Calculated properties

formula & space group & case & method & remark & result \\
\hline
Zr$_2$Ge & I4/mcm & - & DFT-LDA & - & bulk modulus B 136 GPa \\
Ga$_2$BiP & I-42d & - & r2SCAN meta-GGA & - & ε$_{elec}$ from r2SCAN 17.33 \\
SrPd$_5$(11-20) surface & P6/mmm & - & DFT-LDA & - & electron work function 4.43 eV \\
Ba$_2$GaGe & Amm2 & - & r2SCAN+rVV10 & - & bulk modulus B 30 GPa \\
K$_3$Ca$_2$RuO$_6$ & C2/m & - & r2SCAN meta-GGA & - & bulk modulus B 84 GPa \\
ZnTi$_4$N$_3$ & P6$_3$/mmc & - & DFT (PBEsol) & - & volume per atom 11.0 Å3/atom \\
CaCoTi(PO4)3 & R3c & - & r2SCAN meta-GGA & - & maximum local moment m$_{max}$ 2.99 μ_B; saturation magnetic polarisation J$_s$ 0.00 T; energetic preference for ferromagnetism over the lowest-lying alternative ordering -37 meV per magnetic atom \\
ErV3O9 & C2/c & - & r2SCAN+U & - & density 3.30 g/cm^3; E$_{compound}$ − E$_{competing}$ phases 34 meV/atom \\
MgTi$_4$N$_2$ & Cmcm & - & r2SCAN meta-GGA & - & G 99 GPa; modulus of elasticity 245 GPa \\
LuAlO$_3$ perovskite(100) surface & - & - & band alignment in G0W0 (on r2SCAN's bands) & about 0.6 eV less on a face of like energy & E$_{vac}$ − E$_{VBM}$ (G0W0, lowest-energy surface) 8.68 eV; G0W0 electron affinity -0.16 eV \\
Zn$_3$BeSe$_4$(110) surface & P-43m & - & r2SCAN meta-GGA & - & surface formation energy 0.44 J/m2 \\
Pd$_4$GaSi(114) surface & Pnma & - & r2SCAN meta-GGA & - & electron work function 4.83 eV \\
Zn$_5$In$_2$S$_8$ & I-4m2 & - & DFT-LDA & - & magnetic moment per atom 0.00 μ_B/atom \\
ScMo$_2$O$_6$ & P2$_1$/c & - & r2SCAN meta-GGA & - & magnetic moment per atom 0.06 μ_B/atom \\
L21 Ni$_2$VGa & - & - & RPA on RPBE's orbitals, for r2SCAN's lowest face & - & surface energy γ (RPA) 2.10 J/m2 \\
Pb$_7$MgTi$_{12}$O$_{32}$ & Cm & - & HSE06+D3 & - & E$_f$ -2.60 eV atom⁻¹ \\
Mn$_{13}$Fe$_2$ & P-1 & - & r2SCAN meta-GGA & - & G 60 GPa; modulus of elasticity 146 GPa \\
Hg$_8$Cd$_7$PtTe$_8$Se$_8$ & P1 & no spin & r2SCAN+rVV10 & - & E$_f$ -0.33 eV atom⁻¹ \\
Y$_3$AlO$_6$ & Cmc2$_1$ & - & r2SCAN meta-GGA & - & bulk modulus B 152 GPa \\
YWB$_4$ & Pbam & - & r2SCAN+rVV10 & - & elongation of the equilibrium crystal habit 1.053; equilibrium morphology flatness 1.04; percentage of total facet area from the dominant form in the equilibrium morphology 36 %; mean specific surface energy of the Wulff polyhedron 2.86 J/m2; formation energy at a particle size of 5 nm -0.408 eV atom⁻¹; sphericity (Wulff construction) 0.94 \\
ZrNiGe(101) surface & Pnma & - & the study of adsorption in HSE06 (starting from r2SCAN's structures) & - & HSE06 ΔE$_{ads}$(H) -1.18 eV; OH adsorption energy (HSE06) -2.198 eV; HSE06 adsorption energy of H relative to that of OH 1.02 eV \\
Y$_3$PtAg$_2$ & P-3m1 & - & r2SCAN meta-GGA & - & bulk modulus B 87 GPa \\
Cd3BeSe4 & I-42m & (110) surface & r2SCAN+rVV10 & - & surface formation energy 0.52 J/m2 \\
U$_2$Ge$_3$Si$_3$(112) surface & Pmmm & - & r2SCAN meta-GGA & - & electron work function 3.89 eV \\
FeNbTe$_3$(100) surface & P2$_1$/m & - & r2SCAN meta-GGA & - & energy of hydrogen adsorption with the regularized-restored SCAN (r²SCAN) functional 0.51 eV; adsorption energy of OH calculated with the r²SCAN functional 0.946 eV; r2SCAN adsorption energy of H relative to that of OH -0.44 eV \\
Fe$_4$CoSiB$_2$ & I4/mcm & - & r2SCAN meta-GGA & - & theoretical band gap E$_g$ 0.00 eV \\
Bi$_{11}$In$_{20}$MoSe$_{48}$ & P1 & - & r2SCAN+rVV10 & the magnetic order is undecided & magnetic moment per atom 0.04 μ_B/atom \\
SrSbSe$_2$F & P4/nmm & Cl substituting for Se & the study of a defect (r2SCAN+rVV10, against HSE06's band edges) & - & formation energy of the defect with the Fermi level at mid-gap, under growth conditions that favour it -0.63 eV \\
Dy$_2$SeS(10-17) surface & R-3m & - & r2SCAN meta-GGA & - & electron work function 3.21 eV \\
Ag$_4$HgGa$_3$(SO$_4$)$_8$ & C2/m & - & r2SCANh & - & volume per atom 12.7 Å3/atom \\
Mg$_2$Zr$_5$O$_{12}$ & P-1 & - & r2SCAN meta-GGA & - & theoretical min. direct gap 4.59 eV \\
Nb$_2$Pt$_3$ & Immm & neutral vacancy on the Nb sublattice, Nb-rich & r2SCAN meta-GGA & - & defect formation enthalpy ΔH$_f$ 2.78 eV \\